Compound & Case & Theory & Remark & In 1s XPS binding energy shift (initial-state approximation) referenced to the mean of all In sites in the defect-free film [eV] & Change in the atom's initial-state In 1s binding energy on introducing the defect [eV] \\
\hline
low-density a-InGaZnO4 (ρ = 5.24 g/cm³) & In atom (bonded to 5 O; 3.63 Å from the defect) at interstitial H (charge -1; as H on metal; nearest metals Ga at 1.6 Å, Zn at 2.4 Å, Zn at 2.4 Å, Zn at 2.8 Å and In at 3.0 Å) & r²SCAN & not checked against measurements; a learned potential made the glass; usually not the lowest form at this charge; without the cell's charged background, about 0.2 eV higher per unit of positive charge; with the core hole its sign may differ & -0.51 & -0.07 \\
amorphous oxide with a metal composition of In:Ga:Zn = 1:1:4 & In atom (bonded to 6 O; to 5 O without the defect; 2.52 Å from the defect) at interstitial H (charge -1; as a hydroxyl; nearest metals Ga at 2.5 Å, In at 2.5 Å, In at 2.6 Å, In at 2.7 Å and Zn at 2.8 Å) & r²SCAN & not checked against measurements; a learned potential made the glass; it may ionize in a larger cell; metals trap two of the electrons, and in HSE06 such forms are almost never as stable as charge +1; includes a lasting rearrangement of the glass; without the cell's charged background, about 0.2 eV higher per unit of positive charge; with the core hole its sign may differ & 0.12 & -0.24 \\
amorphous In-Ga-Zn oxide (In:Ga:Zn = 4:2:3) & In atom (bonded to 5 O; 3.67 Å from the defect) at interstitial H (charge -1; as a hydroxyl; nearest metals In at 2.4 Å, In at 2.5 Å, Ga at 2.9 Å, Ga at 2.9 Å and In at 3.1 Å) & r²SCAN & not checked against measurements; a learned potential made the glass; it may ionize in a larger cell; metals trap two of the electrons, and in HSE06 such forms are almost never as stable as charge +1; includes a lasting rearrangement of the glass; without the cell's charged background, about 0.2 eV higher per unit of positive charge; with the core hole its sign may differ & -0.01 & 0.07 \\
amorphous oxide with a metal composition of In:Ga:Zn = 3:1:2 & In atom (bonded to 5 O; to 6 O without the defect; 2.47 Å from the defect) at an O vacancy holding two H (charge +2; as one H on metal and a hydroxyl; the missing O was bonded to 4 In; nearest metals In at 2.0 Å, In at 2.2 Å, In at 2.3 Å, In at 2.5 Å and Ga at 3.5 Å) & r²SCAN & not checked against measurements; a learned potential made the glass; includes a lasting rearrangement of the glass; without the cell's charged background, about 0.2 eV higher per unit of positive charge; with the core hole its sign may differ & 0.61 & 0.40 \\
amorphous oxide with a metal composition of In:Ga:Zn = 2:1:1 & In atom (bonded to 5 O; 3.77 Å from the defect) at an O vacancy (charge 0; the missing O was bonded to 1 In, 1 Ga and 1 Zn; nearest metals Ga at 1.4 Å, In at 1.8 Å, Zn at 2.0 Å, In at 3.6 Å and In at 3.8 Å) & r²SCAN & not checked against measurements; a learned potential made the glass; with the core hole its sign may differ & -0.05 & -0.01 \\
amorphous indium gallium oxide with an atomic In:Ga ratio of 1:5 & In atom (bonded to 6 O; 3.65 Å from the defect) at an O vacancy holding two H (charge 0; as two H on metals; the missing O was bonded to 1 In and 3 Ga; nearest metals Ga at 2.1 Å, Ga at 2.1 Å, In at 2.3 Å, Ga at 2.8 Å and In at 3.5 Å) & r²SCAN & not checked against measurements; a learned potential made the glass; with the core hole its sign may differ & -0.19 & -0.15 \\
amorphous oxide with a metal composition of In:Ga:Zn = 2:1:2 & In atom (bonded to 5 O; to 6 O without the defect; 1.98 Å from the defect) at an O vacancy (charge 0; the missing O was bonded to 1 In, 1 Ga and 1 Zn; nearest metals Ga at 1.6 Å, Zn at 1.6 Å, In at 2.0 Å, In at 3.5 Å and Ga at 3.6 Å) & r²SCAN & not checked against measurements; a learned potential made the glass; with the core hole its sign may differ & 0.07 & 0.56 \\
a-In2O3 & In atom (bonded to 6 O; 3.99 Å from the defect) at an O vacancy holding one H (charge +1; as H on metal; the missing O was bonded to 4 In; nearest metals In at 2.0 Å, In at 2.5 Å, In at 2.6 Å, In at 3.0 Å and In at 3.7 Å) & r²SCAN & not checked against measurements; a learned potential made the glass; without the cell's charged background, about 0.2 eV higher per unit of positive charge; with the core hole its sign may differ & 0.05 & 0.03 \\
amorphous oxide with a metal composition of In:Ga:Zn = 5:1:3 & In atom (bonded to 6 O; 3.34 Å from the defect) at interstitial H (charge -1; as H on metal; nearest metals Zn at 1.7 Å, Zn at 1.8 Å, Zn at 1.9 Å, In at 3.3 Å and In at 3.3 Å) & r²SCAN & not checked against measurements; a learned potential made the glass; usually not the lowest form at this charge; without the cell's charged background, about 0.2 eV higher per unit of positive charge; with the core hole its sign may differ & -0.43 & -0.08 \\
amorphous oxide with a metal composition of In:Ga:Zn = 1:1:2 & In atom (bonded to 6 O; 3.52 Å from the defect) at an O vacancy holding one H (charge -1; as H on metal; the missing O was bonded to 2 In and 2 Zn; nearest metals Zn at 1.6 Å, In at 1.9 Å, Zn at 2.3 Å, In at 2.8 Å and Zn at 3.5 Å) & r²SCAN & not checked against measurements; a learned potential made the glass; metals trap two of the electrons, and in HSE06 such forms are almost never as stable as charge +1; without the cell's charged background, about 0.2 eV higher per unit of positive charge; with the core hole its sign may differ & 0.12 & 0.13 \\
amorphous indium gallium oxide with an atomic In:Ga ratio of 2:1 & In atom (bonded to 6 O; 3.92 Å from the defect) at an O vacancy holding one H (charge +1; as H on metal; the missing O was bonded to 3 In and 1 Ga; nearest metals In at 2.1 Å, Ga at 2.1 Å, In at 2.4 Å, In at 2.6 Å and In at 3.3 Å) & r²SCAN & not checked against measurements; a learned potential made the glass; without the cell's charged background, about 0.2 eV higher per unit of positive charge; with the core hole its sign may differ & 0.00 & 0.06 \\
amorphous oxide with a metal composition of In:Ga:Zn = 1:2:1 & In atom (with a share of the trapped electrons; neighbours O at 2.14, 2.17, 2.28, 2.37 and 2.40 Å; nearest metal In at 2.81 Å; 2.97 Å from the defect) at interstitial H (charge -1; as a hydroxyl; nearest metals Zn at 2.3 Å, Zn at 2.4 Å, Ga at 2.5 Å, In at 2.7 Å and In at 3.0 Å) & r²SCAN & not checked against measurements; a learned potential made the glass; metals trap two of the electrons, and in HSE06 such forms are almost never as stable as charge +1; without the cell's charged background, about 0.2 eV higher per unit of positive charge; with the core hole its sign may differ & -0.05 & -0.12 \\
amorphous oxide with a metal composition of In:Ga:Zn = 5:1:6 & In atom (bonded to 5 O; 3.71 Å from the defect) at interstitial H (charge -1; as a hydroxyl; nearest metals Zn at 2.5 Å, In at 2.6 Å, In at 2.6 Å, Ga at 2.7 Å and Zn at 2.9 Å) & r²SCAN & not checked against measurements; a learned potential made the glass; it may ionize in a larger cell; metals trap two of the electrons, and in HSE06 such forms are almost never as stable as charge +1; without the cell's charged background, about 0.2 eV higher per unit of positive charge; with the core hole its sign may differ & -0.04 & -0.05 \\
amorphous indium zinc oxide with an atomic In:Zn ratio of 2:1 & In atom (bonded to 4 O; 2.91 Å from the defect) at interstitial H (charge +1; as a hydroxyl; nearest metals Zn at 2.3 Å, In at 2.6 Å, In at 2.6 Å, Zn at 2.6 Å and In at 2.9 Å) & r²SCAN & not checked against measurements; a learned potential made the glass; without the cell's charged background, about 0.2 eV higher per unit of positive charge; with the core hole its sign may differ & 0.44 & 0.06 \\
amorphous oxide with a metal composition of In:Ga:Zn = 10:1:1 & In atom (neighbours O at 2.04, 2.07, 2.13 and 2.53 Å; H at 1.84 Å; nearest metal In at 3.22 Å; 1.84 Å from the defect) at an O vacancy holding one H (charge +1; as H on metal; the missing O was bonded to 3 In and 1 Zn; nearest metals In at 2.1 Å, In at 2.2 Å, Zn at 2.4 Å, In at 2.8 Å and In at 3.4 Å) & r²SCAN & not checked against measurements; a learned potential made the glass; without the cell's charged background, about 0.2 eV higher per unit of positive charge; with the core hole its sign may differ & 0.29 & 0.24 \\
amorphous oxide with a metal composition of In:Ga:Zn = 3:1:1 & In atom (with a share of the trapped electrons; neighbours O at 2.15, 2.16, 2.20, 2.22 and 2.35 Å; nearest metal Ga at 2.96 Å; 1.93 Å from the defect) at an O vacancy (charge 0; the missing O was bonded to 2 In and 1 Ga; nearest metals Ga at 1.6 Å, In at 1.9 Å, In at 2.6 Å, In at 3.5 Å and In at 3.7 Å) & r²SCAN & not checked against measurements; a learned potential made the glass; it may ionize in a larger cell; with the core hole its sign may differ & -0.06 & 0.49 \\
amorphous indium gallium oxide with an atomic In:Ga ratio of 3:1 & In atom (bonded to 6 O; 2.72 Å from the defect) at an O vacancy holding one H (charge -1; as H on metal; the missing O was bonded to 3 In and 1 Ga; nearest metals In at 2.1 Å, Ga at 2.2 Å, In at 2.5 Å, In at 2.7 Å and In at 3.7 Å) & r²SCAN & not checked against measurements; a learned potential made the glass; it may ionize in a larger cell; metals trap two of the electrons, and in HSE06 such forms are almost never as stable as charge +1; without the cell's charged background, about 0.2 eV higher per unit of positive charge; with the core hole its sign may differ & -0.02 & -0.36 \\
amorphous oxide with a metal composition of In:Ga:Zn = 4:1:1 & In atom (bonded to 6 O; 2.63 Å from the defect) at interstitial H (charge -1; as a hydroxyl; nearest metals Ga at 2.5 Å, In at 2.6 Å, In at 2.7 Å, Ga at 2.8 Å and In at 3.1 Å) & r²SCAN & not checked against measurements; a learned potential made the glass; metals trap two of the electrons, and in HSE06 such forms are almost never as stable as charge +1; includes a lasting rearrangement of the glass; without the cell's charged background, about 0.2 eV higher per unit of positive charge; with the core hole its sign may differ & -0.43 & -0.02 \\
amorphous oxide with a metal composition of In:Ga:Zn = 2:3:1 & In atom (bonded to 6 O; 2.42 Å from the defect) at an O vacancy holding two H (charge 0; as two H on metals; the missing O was bonded to 2 In, 1 Ga and 1 Zn; nearest metals In at 1.8 Å, Ga at 2.1 Å, Zn at 2.4 Å, In at 2.4 Å and In at 3.4 Å) & r²SCAN & not checked against measurements; a learned potential made the glass; with the core hole its sign may differ & -0.14 & -0.03 \\
amorphous In-Zn oxide (In:Zn = 1:2) & In atom (bonded to 5 O; 2.92 Å from the defect) at interstitial H (charge +1; as a hydroxyl; nearest metals Zn at 2.5 Å, Zn at 2.5 Å, In at 2.7 Å, In at 2.9 Å and Zn at 3.1 Å) & r²SCAN & not checked against measurements; a learned potential made the glass; includes a lasting rearrangement of the glass; without the cell's charged background, about 0.2 eV higher per unit of positive charge; with the core hole its sign may differ & -0.13 & 0.05 \\
amorphous In-Zn oxide (In:Zn = 1:1) & In atom (bonded to 6 O; 2.55 Å from the defect) at an O vacancy holding one H (charge -1; as H on metal; the missing O was bonded to 4 In; nearest metals In at 1.9 Å, In at 2.1 Å, In at 2.3 Å, In at 2.6 Å and Zn at 3.1 Å) & r²SCAN & not checked against measurements; a learned potential made the glass; it may ionize in a larger cell; metals trap two of the electrons, and in HSE06 such forms are almost never as stable as charge +1; without the cell's charged background, about 0.2 eV higher per unit of positive charge; with the core hole its sign may differ & 0.05 & 0.09 \\
amorphous indium zinc oxide with an atomic In:Zn ratio of 1:3 & In atom (bonded to 6 O; 3.51 Å from the defect) at interstitial H (charge -1; as H on metal; nearest metals In at 2.0 Å, In at 2.1 Å, Zn at 2.4 Å, Zn at 2.6 Å and Zn at 2.7 Å) & r²SCAN & not checked against measurements; a learned potential made the glass; usually not the lowest form at this charge; without the cell's charged background, about 0.2 eV higher per unit of positive charge; with the core hole its sign may differ & -0.12 & -0.09 \\